Calculated properties

orthorhombic Sm2ScTaO7 in No. 74 by hybrid DFT (HSE06) (remark: 4f levels left out) => calculated smallest direct band-gap energy Eg,dir 4.94 eV
monoclinic MgZn2Se3 in No. 9 by r2SCAN's bands fitted to HSE06's (with spin-orbit coupling) => energy gap Eg of the band structure used, at the HSE06+SOC level 2.60 eV